Simulation summary

When orthorhombic Ba2MgP2 (Cmc21) is calculated with PET-OMat-S (machine-learned potential), the ΔH_f is -0.99 eV per atom. When the (110) surface of Mg2Rh3In (P4/mmm) (6.6 Å film) is calculated with SCAN+rVV10 (remark: doubtful: it includes the strain energy of another functional's geometry), the γ_surf is 1.88 J/m². We ran HSE06 on Sr3ZnTa2O9 (P-3m1) and found that its atomic volume is 13.0 Å^3/atom. When Se substituting for S (next to 1 Mo and 2 W) in a sheet of WMoS2Te2 (1 in 12) is calculated with HSE06 (remark: doubtful), the IP is 4.80 eV.